With PET-OMat-S (machine-learned potential), we obtain for In2GaAlP2As2 in Cm, monoclinic an energy relative to the Pm ordering with 62% unlike pairs of 6.095 meV atom⁻¹.